Task: estimate the PBE0-D3(BJ) result for the gas-phase reaction SiMe(OMe)3 + H2O → SiMe(OH)(OMe)2 + MeOH (remark: not checked against measurements).
Answer: reaction enthalpy change, ΔH_rxn (298 K) 0.8 kJ/mol and ΔrS(298 K, 1 bar) 16 J/(mol K)